A C-for-O substitution paired with a C-for-O substitution (CO–CO) in m-hafnium oxide (charge 0, at a 4-fold site of O and a 3-fold site of O, C1 symmetry, atom: the other of the defect's two C, with 1 C and 3 Hf as neighbours) was studied in r2SCAN meta-GGA, where its single-atom spring constant k_max along the stiffest direction with all other atoms clamped equals 43.4 eV/Å², its self-force constant along the middle principal axis with the rest of the lattice frozen equals 24.3 eV/Å² and its on-site force constant along the softest direction (all other atoms fixed) equals 6.72 eV/Å².
Within r2SCAN meta-GGA, a P-for-Si substitution paired with a S-for-O substitution (PSi–SO) in α-quartz silica (charge +1, C1 symmetry, atom: the defect's P, with 3 O and 1 S as neighbours) is found to have a single-atom spring constant k_max along the stiffest direction with all other atoms clamped of 64.4 eV/Å², a self-force constant along the middle principal axis with the rest of the lattice frozen of 58.3 eV/Å² and an on-site force constant along the softest direction (all other atoms fixed) of 42.3 eV/Å².
Within r2SCAN meta-GGA, a B-for-Si substitution paired with a N vacancy (BSi–VN) in beta-silicon nitride (charge +2, Cs symmetry, atom: the defect's B, with 3 N as neighbours) is found to have a single-atom spring constant k_max along the stiffest direction with all other atoms clamped of 38.0 eV/Å², a self-force constant along the middle principal axis with the rest of the lattice frozen of 34.5 eV/Å² and an on-site force constant along the softest direction (all other atoms fixed) of 15.0 eV/Å².
B on C's site next to interstitial O in 4H-SiC [P63mc] (4H polytype, charge -1, Cs symmetry, atom: the defect's B, with 1 O and 3 Si as neighbours) was studied in r2SCAN meta-GGA, where its single-atom spring constant k_max along the stiffest direction with all other atoms clamped equals 37.4 eV/Å², its self-force constant along the middle principal axis with the rest of the lattice frozen equals 28.5 eV/Å² and its on-site force constant along the softest direction (all other atoms fixed) equals 23.1 eV/Å².
A C-for-Al substitution paired with an O vacancy (CAl–VO) in corundum (alumina) (charge +1, C1 symmetry, atom: the defect's C, with 2 O as neighbours) was studied in r2SCAN meta-GGA, where its single-atom spring constant k_max along the stiffest direction with all other atoms clamped equals 39.3 eV/Å², its self-force constant along the middle principal axis with the rest of the lattice frozen equals 34.8 eV/Å² and its on-site force constant along the softest direction (all other atoms fixed) equals 10.9 eV/Å².
A substitutional Bi atom paired with the Si self-interstitial (Bi_Si–Si_i) in silicon-I (charge +1, Cs symmetry, atom: the defect's Si, with 6 Si and 1 Bi as neighbours) was studied in r2SCAN meta-GGA, where its single-atom spring constant k_max along the stiffest direction with all other atoms clamped equals 10.7 eV/Å², its self-force constant along the middle principal axis with the rest of the lattice frozen equals 7.44 eV/Å² and its on-site force constant along the softest direction (all other atoms fixed) equals 6.09 eV/Å².
Within r2SCAN meta-GGA, Si on C's site next to interstitial H in C [Fd-3m] (charge +1, C1 symmetry, atom: the defect's H, with 2 C as neighbours) is found to have a single-atom spring constant k_max along the stiffest direction with all other atoms clamped of 35.8 eV/Å², a self-force constant along the middle principal axis with the rest of the lattice frozen of 7.12 eV/Å², an on-site force constant along the softest direction (all other atoms fixed) of 1.00 eV/Å² and a ΔZPE (H − D, harmonic approximation) of 87 meV.
Within r2SCAN meta-GGA, a Ga-for-Hf substitution paired with an interstitial H atom (Ga_Hf–H_i) in HZO (HfZrO4) [Pc] (polar orthorhombic phase, Hf and Zr in alternate (001) planes, charge 0, C1 symmetry, atom: the defect's H, with 1 O, 1 Zr and 1 Hf as neighbours) is found to have a single-atom spring constant k_max along the stiffest direction with all other atoms clamped of 42.0 eV/Å², a self-force constant along the middle principal axis with the rest of the lattice frozen of 4.33 eV/Å², an on-site force constant along the softest direction (all other atoms fixed) of 1.38 eV/Å² and a ΔZPE (H − D, harmonic approximation) of 89 meV.
Within r2SCAN meta-GGA, a B-for-Mg substitution paired with a Ti-for-Mg substitution (BMg–TiMg) in rock-salt magnesium oxide (charge +2, C1 but nearly Cs symmetry, atom: the defect's B, with 3 O and 3 Mg as neighbours) is found to have a single-atom spring constant k_max along the stiffest direction with all other atoms clamped of 41.7 eV/Å², a self-force constant along the middle principal axis with the rest of the lattice frozen of 40.9 eV/Å² and an on-site force constant along the softest direction (all other atoms fixed) of 17.4 eV/Å².
Within r2SCAN meta-GGA, a C-for-O substitution paired with an interstitial H atom (C_O–H_i) in m-zirconia (charge +3, at a 3-fold site of O, C1 symmetry, atom: the defect's C, with 1 H, 2 O and 3 Zr as neighbours) is found to have a single-atom spring constant k_max along the stiffest direction with all other atoms clamped of 50.5 eV/Å², a self-force constant along the middle principal axis with the rest of the lattice frozen of 29.9 eV/Å² and an on-site force constant along the softest direction (all other atoms fixed) of 20.0 eV/Å².
B on Ga's site in zinc-blende GaAs [F-43m] (charge 0, Td symmetry, atom: the defect's B, with 4 As as neighbours) was studied in r2SCAN meta-GGA, where its single-atom spring constant k_max along the stiffest direction with all other atoms clamped equals 9.21 eV/Å², its self-force constant along the middle principal axis with the rest of the lattice frozen equals 9.20 eV/Å² and its on-site force constant along the softest direction (all other atoms fixed) equals 9.19 eV/Å².
Within r2SCAN meta-GGA, B on Al's site next to interstitial H in wurtzite AlN [P63mc] (charge -1, Cs symmetry, atom: the defect's B, with 1 H and 3 N as neighbours) is found to have a single-atom spring constant k_max along the stiffest direction with all other atoms clamped of 29.6 eV/Å², a self-force constant along the middle principal axis with the rest of the lattice frozen of 17.4 eV/Å² and an on-site force constant along the softest direction (all other atoms fixed) of 17.2 eV/Å².
Within r2SCAN meta-GGA, a Mg-for-Ga substitution paired with an interstitial H atom (Mg_Ga–H_i) in wurtzite gallium nitride [P63mc] (charge 0, Cs symmetry, atom: the defect's H, with 1 N as neighbours) is found to have a single-atom spring constant k_max along the stiffest direction with all other atoms clamped of 38.1 eV/Å², a self-force constant along the middle principal axis with the rest of the lattice frozen of 3.76 eV/Å², an on-site force constant along the softest direction (all other atoms fixed) of 3.56 eV/Å² and a ΔZPE (H − D, harmonic approximation) of 92 meV.
Within r2SCAN meta-GGA, a C-for-O substitution paired with a Mo-for-In substitution (CO–MoIn) in bixbyite indium oxide [Ia-3] (charge +1, C1 symmetry, atom: the defect's C, with 1 Mo, 3 In and 2 O as neighbours) is found to have a single-atom spring constant k_max along the stiffest direction with all other atoms clamped of 39.3 eV/Å², a self-force constant along the middle principal axis with the rest of the lattice frozen of 8.69 eV/Å² and an on-site force constant along the softest direction (all other atoms fixed) of 7.15 eV/Å².